compound, system, method, remark, result
Zn2SnO4 (P4122) with In on 6.25% of the Zn sites (1.5×10²¹ cm⁻³), "periodic array of neutral dopants, site beside 6 O, at the undoped r2SCAN lattice, site symmetry 2, no spin-orbit coupling", r2SCAN, "not checked against measurements; another form is close in energy, and other methods may prefer it", "ratio of doped to pristine band group velocity at the Fermi level, with supercell folding corrected for 1; unfolded-band spectral weight at k_F 99 %; proportion of the band's wavefunction weight on In sites at E = E_F 3.5 %; Fermi-surface band character from the original atom on the dopant site, before substitution 1.1 %"
"oxygen-doped cubic BN (space group F-43m), 6.25% N-site substitution, 5.3×10²¹ cm⁻³", "periodically repeated neutral dopants, lattice constants fixed at the undoped r2SCAN values, no SOC", TASK on r2SCAN geometries, "not checked against measurements; the mass is rough, as the band is strongly mixed", "ratio of doped to pristine band group velocity at the Fermi level, with supercell folding corrected for 1.01"
MgZnO2 (Pmc21) with 6.25% of the Mg sites occupied by Ge (1.3×10²¹ cm⁻³), "periodically doped ordered alloy, neutral impurities, r2SCAN cell parameters from before doping, excluding SOC", TASK on r2SCAN geometries, not checked against measurements, "v_doped/v_undoped (conduction band velocity, supercell folding corrected, at the filling level for one electron per dopant) 0.86; Bloch character of the unfolded conduction band at the filling level for one electron per dopant atom 79 %; fraction of conduction-band weight on germanium at the level one electron per dopant would fill to 4.8 %; wavefunction weight of the undoped conduction band on the replaced atom, at the nominal Fermi level for one electron per impurity atom 0.5 %"
SiGe (F-43m) with Tl replacing 1.56% of the Si atoms (3.7×10²⁰ cm⁻³), "periodically doped ordered alloy, neutral impurities, r2SCAN cell parameters from before doping, excluding SOC", r2SCAN, not checked against measurements, "ratio of doped to pristine band group velocity at the Fermi level, with supercell folding corrected for 0.90; unfolded-band spectral weight at k_F 72 %; proportion of the band's wavefunction weight on Tl sites at E = E_F 6.7 %; Fermi-surface band character from the original atom on the dopant site, before substitution 0.6 %"
cubic BN (F-43m) with Si on 6.25% of the B sites (5.3×10²¹ cm⁻³), "periodic array of neutral dopants, at the undoped r2SCAN lattice, no spin-orbit coupling", r2SCAN, not checked against measurements, "ratio of doped to pristine band group velocity at the Fermi level, with supercell folding corrected for 1.03; unfolded-band spectral weight at k_F 95 %; proportion of the band's wavefunction weight on Si sites at E = E_F 13 %; Fermi-surface band character from the original atom on the dopant site, before substitution 4.1 %"
β-Ga2O3 (space group C2/m) doped with 3.2×10²¹ cm⁻³ I (5.56% substitution on the O sublattice), "supercell with periodic neutral dopants, site neighbouring 3 Ga with 1 at tetrahedral sites, lattice constants from r2SCAN for the undoped host, no spin-orbit", r2SCAN, "not checked against measurements; the mass is rough, as the band is strongly mixed", "ratio of doped to pristine band group velocity at the Fermi level, with supercell folding corrected for 0.90"
GaP (F-43m) with Si on 1.56% of the P sites (3.9×10²⁰ cm⁻³), "periodic array of neutral dopants, at the undoped r2SCAN lattice, no spin-orbit coupling", LAK on r2SCAN geometries, not checked against measurements, "ratio of doped to pristine band group velocity at the Fermi level, with supercell folding corrected for 0.89; unfolded-band spectral weight at k_F 74 %; proportion of the band's wavefunction weight on Si sites at E = E_F 6.8 %; Fermi-surface band character from the original atom on the dopant site, before substitution 1.1 %"
"Ge-doped InGaZnO4 (R3m, 25% of Zn sites substituted, 3.1×10²¹ cm⁻³)", "crystal with separate Ga and Zn layers, neutral dopants in a periodic supercell, undoped r2SCAN lattice parameters, C_s site symmetry, without SOC", r2SCAN, not checked against measurements; the host is distorted throughout the cell, "v_doped/v_undoped (conduction band velocity, supercell folding corrected, at the filling level for one electron per dopant) 0.89; Bloch character of the unfolded conduction band at the filling level for one electron per dopant atom 69 %; fraction of conduction-band weight on germanium at the level one electron per dopant would fill to 4.9 %; wavefunction weight of the undoped conduction band on the replaced atom, at the nominal Fermi level for one electron per impurity atom 1.9 %"
MgZnO2 (Pmc21) with 6.25% of the Mg sites occupied by Ce (1.3×10²¹ cm⁻³), "periodically doped ordered alloy, neutral impurities, r2SCAN cell parameters from before doping, excluding SOC", LAK on r2SCAN geometries, not checked against measurements, "ratio of doped to pristine band group velocity at the Fermi level, with supercell folding corrected for 0.93; unfolded-band spectral weight at k_F 85 %; proportion of the band's wavefunction weight on Ce sites at E = E_F 13 %; Fermi-surface band character from the original atom on the dopant site, before substitution 0.6 %"
CdTe (F-43m) with Al on 3.12% of the Cd sites (4.5×10²⁰ cm⁻³), "periodic array of neutral dopants, at the undoped r2SCAN+rVV10 lattice, no spin-orbit coupling", TASK on r2SCAN geometries, not checked against measurements, "ratio of doped to pristine band group velocity at the Fermi level, with supercell folding corrected for 0.98; unfolded-band spectral weight at k_F 95 %; proportion of the band's wavefunction weight on Al sites at E = E_F 2.7 %; Fermi-surface band character from the original atom on the dopant site, before substitution 1.6 %"
rhombohedral (R3m) InGaZnO4 in which 6.25% of the Ga is replaced by Lu ([Lu] = 7.7×10²⁰ cm⁻³), "periodically doped crystal, Ga and Zn segregated by layer, neutral dopants, cell held at the pristine r2SCAN size and shape, no spin-orbit interaction", LAK on r2SCAN geometries, not checked against measurements, "v_doped/v_undoped (conduction band velocity, supercell folding corrected, at the filling level for one electron per dopant) 0.99; Bloch character of the unfolded conduction band at the filling level for one electron per dopant atom 98 %; fraction of conduction-band weight on lutetium at the level one electron per dopant would fill to 0.7 %; wavefunction weight of the undoped conduction band on the replaced atom, at the nominal Fermi level for one electron per impurity atom 1.0 %"
"wurtzite CdS, space group P6₃mc (No. 186), doped with In at 2.78% of the Cd sites (5.5×10^20 cm^-3)", "regular array of uncharged dopant atoms, r2SCAN+rVV10-optimized cell of the undoped host, spin-orbit effects omitted", HSE06 on r2SCAN geometries, not checked against measurements, "ratio of doped to pristine band group velocity at the Fermi level, with supercell folding corrected for 0.98; unfolded-band spectral weight at k_F 86 %; proportion of the band's wavefunction weight on In sites at E = E_F 10 %; Fermi-surface band character from the original atom on the dopant site, before substitution 1.3 %"
GaP (F-43m) with C on 1.56% of the P sites (3.9×10²⁰ cm⁻³), "periodic array of neutral dopants, at the undoped r2SCAN lattice, no spin-orbit coupling", TASK on r2SCAN geometries, not checked against measurements, "ratio of doped to pristine band group velocity at the Fermi level, with supercell folding corrected for 0.98; unfolded-band spectral weight at k_F 99 %; proportion of the band's wavefunction weight on C sites at E = E_F 1.4 %; Fermi-surface band character from the original atom on the dopant site, before substitution 1.2 %"
BAs (F-43m) with Si replacing 1.56% of the As atoms (5.7×10²⁰ cm⁻³), "periodically repeated neutral dopants, lattice constants fixed at the undoped r2SCAN values, no SOC", r2SCAN, not checked against measurements, "ratio of doped to pristine band group velocity at the Fermi level, with supercell folding corrected for 0.98; unfolded-band spectral weight at k_F 96 %; proportion of the band's wavefunction weight on Si sites at E = E_F 2.0 %; Fermi-surface band character from the original atom on the dopant site, before substitution 0.9 %"
Ru-doped 2H-WSe2 (P63/mmc) with 4.17% of W sites substituted (6.7×10²⁰ cm⁻³), "bulk, supercell with neutral dopants, fixed undoped r2SCAN+rVV10 lattice, Wyckoff site symmetry mm2, spin-orbit coupling omitted", r2SCAN on r2SCAN+rVV10 geometries, "not checked against measurements; another form is close in energy, and other methods may prefer it", "v_doped/v_undoped (conduction band velocity, supercell folding corrected, at the filling level for one electron per dopant) 1.01; Bloch character of the unfolded conduction band at the filling level for one electron per dopant atom 61 %; fraction of conduction-band weight on ruthenium at the level one electron per dopant would fill to 3.8 %; wavefunction weight of the undoped conduction band on the replaced atom, at the nominal Fermi level for one electron per impurity atom 3.2 %"
GaN (P63mc) with Bi on 6.25% of the N sites (2.7×10²¹ cm⁻³), "periodic array of neutral dopants, at the undoped r2SCAN lattice, no spin-orbit coupling", LAK on r2SCAN geometries, not checked against measurements; the doped cell is a semimetal, "v_doped/v_undoped (conduction band velocity, supercell folding corrected, at the filling level for one electron per dopant) 0.94; Bloch character of the unfolded conduction band at the filling level for one electron per dopant atom 53 %; fraction of conduction-band weight on bismuth at the level one electron per dopant would fill to 0.5 %; wavefunction weight of the undoped conduction band on the replaced atom, at the nominal Fermi level for one electron per impurity atom 4.0 %"
Zn2SnO4 (P4122) with H on 1.56% of the O sites (7.7×10²⁰ cm⁻³), "periodic array of neutral dopants, site beside 3 Zn and 1 Sn, at the undoped r2SCAN lattice, site symmetry 1, no spin-orbit coupling", LAK on r2SCAN geometries, not checked against measurements, "ratio of doped to pristine band group velocity at the Fermi level, with supercell folding corrected for 0.84; unfolded-band spectral weight at k_F 86 %; proportion of the band's wavefunction weight on H sites at E = E_F 0.6 %; Fermi-surface band character from the original atom on the dopant site, before substitution 0.8 %"
2H-MoS2 (P63/mmc) with Nb on 3.12% of the Mo sites (5.8×10²⁰ cm⁻³), "bulk layered crystal, periodic array of neutral dopants, at the undoped r2SCAN+rVV10 lattice, no spin-orbit coupling", HSE06 on r2SCAN+rVV10 geometries, not checked against measurements, "ratio of doped to pristine band group velocity at the Fermi level, with supercell folding corrected for 1.02; unfolded-band spectral weight at k_F 84 %; proportion of the band's wavefunction weight on Nb sites at E = E_F 4.9 %; Fermi-surface band character from the original atom on the dopant site, before substitution 2.1 %"
GaN (P63mc) with B on 1.39% of the Ga sites (6.1×10²⁰ cm⁻³), "periodic array of neutral dopants, at the undoped r2SCAN lattice, no spin-orbit coupling", TASK on r2SCAN geometries, not checked against measurements, "v_doped/v_undoped (conduction band velocity, supercell folding corrected, at the filling level for one electron per dopant) 0.99; Bloch character of the unfolded conduction band at the filling level for one electron per dopant atom 99 %; fraction of conduction-band weight on boron at the level one electron per dopant would fill to 0.3 %; wavefunction weight of the undoped conduction band on the replaced atom, at the nominal Fermi level for one electron per impurity atom 0.5 %"
hexagonal AlN (P63mc) with Ge substituting for 6.25% of the Al atoms (3.0×10²¹ cm⁻³), "periodically repeated neutral dopants, lattice constants fixed at the undoped r2SCAN values, no SOC", TASK on r2SCAN geometries, not checked against measurements; its carriers are neither clearly free nor bound, "v_doped/v_undoped (conduction band velocity, supercell folding corrected, at the filling level for one electron per dopant) 1.01; Bloch character of the unfolded conduction band at the filling level for one electron per dopant atom 77 %; fraction of conduction-band weight on germanium at the level one electron per dopant would fill to 32 %; wavefunction weight of the undoped conduction band on the replaced atom, at the nominal Fermi level for one electron per impurity atom 5.7 %"
hexagonal GaN (P63mc) with Y substituting for 6.25% of the Ga atoms (2.7×10²¹ cm⁻³), "periodically repeated neutral dopants, lattice constants fixed at the undoped r2SCAN values, no SOC", TASK on r2SCAN geometries, not checked against measurements, "v_doped/v_undoped (conduction band velocity, supercell folding corrected, at the filling level for one electron per dopant) 0.98; Bloch character of the unfolded conduction band at the filling level for one electron per dopant atom 89 %; fraction of conduction-band weight on yttrium at the level one electron per dopant would fill to 2.7 %; wavefunction weight of the undoped conduction band on the replaced atom, at the nominal Fermi level for one electron per impurity atom 2.3 %"
Zn2SnO4 (P4122) with 25% Sb substitution for Sn (3.1×10²¹ cm⁻³), "periodically repeated neutral dopants, lattice constants fixed at the undoped r2SCAN values, no SOC", TASK on r2SCAN geometries, not checked against measurements, "ratio of doped to pristine band group velocity at the Fermi level, with supercell folding corrected for 0.92; unfolded-band spectral weight at k_F 72 %; proportion of the band's wavefunction weight on Sb sites at E = E_F 26 %; Fermi-surface band character from the original atom on the dopant site, before substitution 6.4 %"
"orthorhombic MgZnO2 (Pmc2₁) doped with Si at 3.12% of the Zn sites, i.e. 6.6×10²⁰ Si per cm³", "periodically doped ordered alloy, neutral impurities, r2SCAN cell parameters from before doping, excluding SOC", r2SCAN, not checked against measurements, "ratio of doped to pristine band group velocity at the Fermi level, with supercell folding corrected for 1; unfolded-band spectral weight at k_F 95 %; proportion of the band's wavefunction weight on Si sites at E = E_F 0.5 %; Fermi-surface band character from the original atom on the dopant site, before substitution 1.0 %"
anatase TiO2 (I41/amd) with Cl on 1.56% of the O sites (9.1×10²⁰ cm⁻³), "periodic array of neutral dopants, at the undoped r2SCAN lattice, site symmetry m, no spin-orbit coupling", LAK on r2SCAN geometries, "not checked against measurements; another form is close in energy, and other methods may prefer it", "ratio of doped to pristine band group velocity at the Fermi level, with supercell folding corrected for 0.93; unfolded-band spectral weight at k_F 92 %; proportion of the band's wavefunction weight on Cl sites at E = E_F 0.1 %; Fermi-surface band character from the original atom on the dopant site, before substitution 0.0 %"